Computed values

SrWN3 (C2/m); r2SCAN; magnetic moment per atom: 0.00 μB per atom